Mo-site W paired with a neighbouring S vacancy in free-standing ML 2H-MoS2 by HSE06 => lowest-energy charge state for a mid-gap Fermi level 0.00 e, most positive thermodynamically stable charge 0.00 e, smallest stable q (signed) -1 e
(NH)_S in free-standing monolayer 2H-WS2 by HSE06 => lowest-energy charge state for a mid-gap Fermi level 0.00 e, lone stable charge state 0.00 e
interstitial Ti inside the layer in free-standing monolayer 2H-WSe2 by HSE06 => lowest-energy charge state for a mid-gap Fermi level 0.00 e, most positive thermodynamically stable charge 1 e, smallest stable q (signed) -1 e
Sn adatom on free-standing monolayer 2H-MoTe2 by HSE06 => lowest-energy charge state for a mid-gap Fermi level 0.00 e, most positive thermodynamically stable charge 1 e, smallest stable q (signed) 0.00 e
O on N's site beside a vacancy of N in free-standing monolayer h-BN by rev-vdW-DF2 => lowest-energy charge state for a mid-gap Fermi level 0.00 e
(O2)_Se in free-standing monolayer 2H-MoSe2 by HSE06 => lowest-energy charge state for a mid-gap Fermi level 0.00 e, lone stable charge state 0.00 e